Simulation summary

Task: estimate the GGA-PBEsol result for Fe5Pt4Pd (space group #47) (under an applied pressure of 4 GPa).
Answer: magnetic moment 1.59 μB per atom

Task: estimate the r²SCAN result for Hf2FeIr (space group #123).
Answer: magnetic moment 0.29 μB per atom

Q: What does LDA give for Mn5In (space group #65)?
A: The magnetic moment is 0.55 μB per atom.

Q: What does WC give for cesium tetrafluoromanganate(II) (space group #139)?
A: The magnetic moment is 0.00 μB per atom.

Q: What does vdW-DF-cx give for 1T-manganese ditelluride?
A: The magnetic moment is 1.03 μB per atom.

Q: What does HISS give for LuMn2Sn2 (space group I4/mmm) (-4.5% biaxial strain in the (100) plane) (remark: not the ground state)?
A: The magnetic moment is 0.00 μB per atom.

Task: estimate the MS-B86bl result for Ni5Cu3 (space group Cmmm).
Answer: magnetic moment 0.31 μB per atom

Task: estimate the vdW-DF2 result for KNp2Te6 (space group #71) (under biaxial strain of +3% in the (001) plane, other dimensions fixed) (remark: doubtful: the k-mesh, or the interpolation on it, may be too coarse).
Answer: magnetic moment 0.72 μB per atom

Task: estimate the r²SCAN result for Li2ScMnSe4 (space group #10).
Answer: magnetic moment 0.50 μB per atom

Q: What does r²SCAN give for NbMoCo10 (space group #148)?
A: The magnetic moment is 1.11 μB per atom.

Q: What does r2SCAN+rVV10 give for MnRuBr6 (space group #12) (at the lattice parameters of CuRuBr6)?
A: The magnetic moment is 0.83 μB per atom.

Q: What does GGA-PBEsol give for CsScMnI6 (space group #149) (under biaxial strain of +3% in the (0001) plane, other dimensions fixed)?
A: The magnetic moment is 0.56 μB per atom.

Q: What does LDA+U give for RbH3Cu2S2O10 (space group C2/m) (remark: not the ground state)?
A: The magnetic moment is 0.11 μB per atom.

Task: estimate the optPBE-vdW result for FeCoNi2 (space group #139).
Answer: magnetic moment 1.39 μB per atom

Task: estimate the rSCAN result for Ru2Ir3Co (space group #38).
Answer: magnetic moment 0.34 μB per atom

Q: What does HSE06 give for MnPtAl (space group P63/mmc)?
A: The magnetic moment is 1.36 μB per atom.

Task: estimate the r²SCAN result for Fe2Cr3O12 (space group P21/c) (on the lattice of Fe2Se3O12).
Answer: magnetic moment 0.59 μB per atom

Task: estimate the GGA-PBEsol result for TaCoPd6 (space group #187).
Answer: magnetic moment 0.31 μB per atom

Q: What does mBEEF give for CrRhNi2 (space group F222) (-1.2% biaxial strain in the (001) plane)?
A: The magnetic moment is 0.15 μB per atom.

In the lab, unstrained Mn2CoAl (inverse Heusler, F-43m) shows a saturation moment per atom of 0.5 μB.
Q: What does r²SCAN give for Mn2CoAl (space group #216) (-1.5% isotropic strain within the (110) plane)?
A: The magnetic moment is 2.00 μB per atom.

Task: estimate the GGA-PBEsol result for Na2MnSnSe4 (space group #82).
Answer: magnetic moment 0.00 μB per atom

Q: What does PBEsol+SOC give for orthorhombic CuGeO3 (space group Pmma) (+4.5% shear strain between [001] and [100])?
A: The magnetic moment is 0.19 μB per atom.

Task: estimate the HSE06 result for CdMnS2 (space group #8) (under biaxial strain of +1% in the (100) plane, other dimensions fixed).
Answer: magnetic moment 0.00 μB per atom

Task: estimate the TM result for MoFeIr2 (space group #47) (at the lattice parameters of CrFeIr2).
Answer: magnetic moment 0.58 μB per atom

Q: What does WC give for ScTa4Fe5 (space group #123)?
A: The magnetic moment is 0.28 μB per atom.

Task: estimate the GGA-PBEsol result for RbMnVF6 (space group #149) (at the lattice parameters of KMnVF6).
Answer: magnetic moment 0.78 μB per atom

Task: estimate the rev-vdW-DF2 result for manganese disulfide (space group #42).
Answer: magnetic moment 0.34 μB per atom

Task: estimate the HSE06 result for HfZrMoTiO8 (space group #16) (-0.8% axial strain in the [010] direction).
Answer: magnetic moment 0.17 μB per atom

Q: What does GGA-PBEsol give for CaCoSb2 (space group #129) (under an applied pressure of 2 GPa)?
A: The magnetic moment is 0.14 μB per atom.

Q: What does optB88-vdW give for Na2ScMnO4 (space group #10)?
A: The magnetic moment is 0.50 μB per atom.

Task: estimate the r²SCAN result for Y2MnCu4As3 (space group P-4m2).
Answer: magnetic moment 0.42 μB per atom

Q: What does GGA-PBEsol give for CrFeIr2 (space group #47) (+3% isotropic strain within the (001) plane) (remark: doubtful)?
A: The magnetic moment is 0.51 μB per atom.